- NbAl3 (space group I4/mmm, #139), B interstitial defect (B_i), under 1 bar each of B2H6 and H2, if no compound forms: r2SCAN+rVV10 on rescaled r2SCAN geometries (remark: not checked against measurements) base-10 logarithm of the solid solubility of boron at 100 °C in atoms per matrix atom -16.0, base-10 logarithm of the solid solubility of boron at 400 °C in atoms per matrix atom -6.8, base-10 logarithm of the solid solubility of boron at 800 °C in atoms per matrix atom -2.4
- Ta (space group Im-3m, #229), B–vacancy complex, vacancies in equilibrium, under 1 bar each of B2H6 and H2, if no compound forms: RPBE on rescaled r2SCAN geometries (remark: not checked against measurements; beyond the dilute limit, so only a formal value) base-10 logarithm of the solid solubility of boron at 800 °C in atoms per matrix atom -1.1